Relaxed structures from a DFT study of these cases:
- bulk polar (Pca21) Hf0.5Zr0.5O2; ordered alloy, stress-free
- bulk bcc Mo; stress-free
- a shorted capacitor of polar (Pca21) Hf0.5Zr0.5O2 (001) between Mo(110) electrodes; 8 cation planes thick, ordered alloy, bcc Mo strained to fit the film, abrupt single-domain model

They can include metastable forms, forms that only their symmetry keeps from distorting, and reference structures, such as a clean host or a free molecule. Many lattices were held, and may come from another functional. Learned potentials proposed many of the starting structures, and made any amorphous part.

A periodic stack of film and electrode (24 Hf, 55 Mo, 97 O and 24 Zr atoms), relaxed in r2SCAN+rVV10 with its third lattice vector free:
200
Lattice="5.2453 0 0 0.0046 15.1053 0 1.5161 2.3512 31.7199" pbc="T T T"
Zr 2.566 2.569 0.01
Hf 5.123 5.019 0.072
O 0.776 1.624 0.544
O 3.399 5.995 0.627
O 3.393 11.03 0.635
O 3.45 0.975 0.719
O 0.761 11.656 0.688
O 0.824 6.626 0.807
O 1.429 3.986 1.11
O 4.063 3.617 1.203
O 4.026 8.593 1.16
O 1.385 9.094 1.181
O 4.03 13.631 1.156
O 1.385 14.134 1.151
Hf 0.192 2.612 2.455
Zr 2.788 5.025 2.489
Hf 0.199 7.706 2.523
Zr 2.816 10.043 2.493
Hf 0.186 12.689 2.471
Zr 2.816 15.031 2.501
O 4.597 0.926 3.147
O 1.96 1.676 3.093
O 4.57 5.983 3.15
O 1.974 11.764 3.109
O 1.945 6.718 3.208
O 4.596 10.984 3.15
O 3.87 3.622 3.702
O 1.218 4.017 3.678
O 3.891 8.64 3.742
O 3.897 13.662 3.703
O 1.248 14.086 3.69
O 1.254 9.075 3.755
Zr 2.474 2.645 4.99
Hf 5.092 4.996 4.997
Hf 5.076 9.999 5.049
Zr 2.478 12.674 5.013
Hf 5.111 15.035 4.984
Zr 2.459 7.699 5.07
O 3.321 0.905 5.593
O 0.695 1.665 5.639
O 3.296 10.929 5.615
O 0.66 11.756 5.585
O 3.327 5.946 5.653
O 0.689 6.704 5.701
O 4.039 3.608 6.235
O 1.396 4.03 6.228
O 4.041 13.67 6.213
O 1.393 14.094 6.201
O 4.012 8.617 6.314
O 1.372 9.072 6.322
Hf 5.437 2.66 7.497
Zr 2.811 5.005 7.533
Hf 5.433 12.686 7.48
Zr 2.806 15.055 7.475
Hf 5.439 7.711 7.597
Zr 2.838 10.007 7.631
O 2.027 11.828 7.968
O 4.586 0.938 8.137
O 1.965 1.696 8.123
O 4.652 10.929 8.081
O 4.592 5.958 8.21
O 1.966 6.729 8.195
O 3.907 13.678 8.7
O 1.264 14.111 8.7
O 3.89 3.6 8.765
O 1.245 4.023 8.773
O 3.94 8.595 8.868
O 1.256 9.061 8.889
Zr 2.488 12.659 9.92
Zr 2.469 2.622 10.017
Hf 5.1 15.025 9.959
Hf 5.085 4.96 10.052
Zr 2.464 7.669 10.124
Hf 5.056 10.003 10.19
O 3.164 10.818 10.346
O 0.626 11.849 10.374
O 3.32 0.88 10.637
O 0.683 1.638 10.653
O 3.303 5.878 10.715
O 0.687 6.657 10.757
O 4.006 13.637 11.196
O 1.38 14.083 11.212
O 4.034 3.55 11.301
O 1.384 3.966 11.312
O 3.971 8.511 11.403
O 1.383 9.004 11.449
Hf 5.461 12.653 12.331
O 4.727 10.784 12.417
Hf 5.431 2.557 12.521
Zr 2.83 14.985 12.48
Zr 2.819 4.898 12.581
Hf 5.438 7.619 12.633
Zr 2.884 9.934 12.7
O 1.997 11.765 12.884
O 1.983 1.613 13.124
O 1.964 6.63 13.247
O 4.63 15.898 13.15
O 4.612 5.831 13.256
O 3.997 13.512 13.719
O 1.311 14 13.739
O 3.886 3.452 13.835
O 1.242 3.896 13.855
O 3.974 8.446 13.952
O 1.252 8.945 14.03
O 3.428 10.774 14.752
Zr 2.505 12.571 14.835
Zr 2.42 2.475 15.046
Hf 5.087 14.866 14.995
Hf 5.038 4.801 15.094
Zr 2.442 7.456 15.142
Hf 5.052 9.736 15.332
O 3.269 15.761 15.541
O 5.896 1.492 15.593
O 0.927 11.461 15.611
O 3.23 5.663 15.675
O 5.9 6.505 15.804
O 1.341 13.861 16.231
O 3.951 3.33 16.407
O 1.25 3.837 16.425
O 3.971 13.398 16.391
O 3.912 8.323 16.494
O 1.362 8.787 16.652
O 4.428 10.718 17.222
Hf 5.537 12.406 17.359
Hf 5.396 2.359 17.545
Zr 2.74 14.906 17.467
Zr 2.787 4.583 17.657
Hf 5.377 7.389 17.68
Zr 2.861 9.64 17.836
O 2.047 1.668 17.907
O 4.649 15.634 17.93
O 4.155 5.915 18.16
O 1.51 6.068 18.527
O 1.713 11.213 18.496
O 1.252 13.815 18.745
Mo 2.099 2.018 20.016
Mo 4.789 15.631 20.03
Mo 4.419 3.267 20.215
Mo 1.506 4.639 20.21
Mo 1.357 7.408 20.236
Mo 5.975 10.038 20.169
Mo 4.066 5.997 20.262
Mo 3.72 8.716 20.32
Mo 3.081 11.545 20.266
Mo 2.53 14.271 20.33
Mo 5.353 12.867 20.37
Mo 5.912 2.561 22.305
Mo 1.143 14.986 22.331
Mo 3.52 16.337 22.319
Mo 3.039 3.949 22.352
Mo 5.455 5.331 22.365
Mo 2.594 6.691 22.401
Mo 5.012 8.061 22.414
Mo 2.117 9.462 22.384
Mo 4.528 10.798 22.387
Mo 1.648 12.16 22.373
Mo 4.028 13.579 22.383
Mo 2.105 1.911 24.509
Mo 4.485 3.268 24.526
Mo 1.623 4.616 24.547
Mo 2.568 14.256 24.535
Mo 4.951 15.645 24.516
Mo 4.031 6.002 24.565
Mo 1.183 7.385 24.566
Mo 3.553 8.751 24.594
Mo 5.928 10.121 24.578
Mo 3.083 11.5 24.56
Mo 5.457 12.877 24.553
Mo 5.9 2.587 26.727
Mo 3.059 3.962 26.743
Mo 2.565 6.655 26.733
Mo 4.005 13.55 26.697
Mo 6.431 14.944 26.69
Mo 3.548 16.299 26.682
Mo 5.444 5.285 26.763
Mo 4.949 8.042 26.769
Mo 2.127 9.481 26.796
Mo 4.493 10.825 26.784
Mo 1.616 12.187 26.777
Mo 4.938 15.517 28.741
Mo 2.195 17.058 28.747
Mo 6.459 7.374 28.844
Mo 3.64 8.692 28.796
Mo 5.417 12.964 28.827
Mo 3.98 5.871 28.94
Mo 2.506 14.241 28.939
Mo 4.517 3.156 28.964
Mo 1.502 4.478 28.98
Mo 5.912 10.014 29.012
Mo 3.073 11.687 28.961
O 2.866 7.32 30.209
O 5.679 6.069 30.331
O 4.912 11.536 30.316
O 2.244 15.834 30.434
O 2.171 10.713 30.534
O 4.838 16.672 30.469
Hf 6.585 17.35 31.647
Zr 3.958 10.026 31.688
Hf 6.584 12.36 31.698
Zr 3.947 15.07 31.675
